Simulation summary

[vdW-DF-cx] Ti2NbTa3N6 (R3), on the lattice of Ti2NbMo3N6: DOS near EF (about ±0.4 eV) = 0.377 states/eV per atom